Simulation summary

compound	space group	case	theory	remark	result
cubic NbMnIrAl (110)	F-43m, no. 216	4.3 Å film	HSE06	-	calculated energy band gap 0.00 eV
Pt4AuCu	P4/mmm	(110) surface, 5.9 Å film	r2SCAN+SOC	-	surface energy 1.92 J m-2
orthorhombic Hf2Nb2CN2 (010)	Imm2, no. 44	6.7 Å film	r2SCAN	-	WF 3.04 eV
CdSe	Fm-3m	Te substituting for Se, 1 in 27	r2SCAN+rVV10	-	calculated occupied-unoccupied gap 0.000 eV
monoclinic Zr2Mo3Si4	P2_1/c, no. 14	neutral Mo on the Zr site, 36-atom cell	HSE06	-	DOS within ~0.4 eV of EF 0.460 states/eV per atom
monoclinic TiNiSi4	C2/m, no. 12	-	WC	-	DOS within ~0.4 eV of EF 0.351 states/eV per atom
In2PSb	-	(110) slab, about 9 Å thick	HISS	-	conduction band minimum below the vacuum level 3.72 eV
Sr4RhPt	C2/c	(001) surface, 11.1 Å film	r2SCAN	-	WF 2.62 eV
tetragonal NbFeNi2	I4/mmm, no. 139	-	PET-OMat-S (machine-learned potential)	-	ΔHf -0.15 eV per atom
Al2GaP2As	Imm2	(010) surface, 3.9 Å film	r2SCAN	-	mean nearest-neighbour distance 2.305 Å; z_max − z_min of the slab's atomic positions 3.043 Å; separation of the closest pair of atoms 2.278 Å
monoclinic Tl5F3Br2	C2/m, no. 12	F-site S (4-fold site), 1 in 9	DSH	doubtful	net spin magnetic moment per cell 1 Bohr magnetons; largest local spin magnetic moment μ_spin 0.352 Bohr magnetons
tetragonal Ta4WCr	P4/mmm, no. 123	-	SevenNet-l3i5 (machine-learned potential)	-	elastic tensor component C44 32.66 GPa; polycrystalline Poisson's ratio ν (Hill average) 0.419; polycrystalline P-wave velocity 4.073 km/s; S-wave velocity of the polycrystalline material 1.522 km/s; elastic Debye temperature θD 201.1 K